monoclinic C₅FeO₅ (space group #15), ε_biax = -2% in the (001) plane; rVV10 (remark: doubtful); directional harmonic mean hole mass ⟨1/mh*⟩⁻¹: 5.655 m0
orthorhombic NbCu₃Al (space group #63); DFT-HSE06; V/N: 13.6 A^3/atom
MnNi2 (space group P21/m), +3% uniaxial strain along [100]; PBEsol+DMFT; largest lasting magnetic moment of any d shell in the paramagnetic regime: 3.166 Bohr magnetons; maximum equal-time d-shell moment: 3.417 Bohr magnetons
hexagonal Nb₆ZnBi₂ (space group #189); mBEEF; ΔEf: 0.11 eV atom⁻¹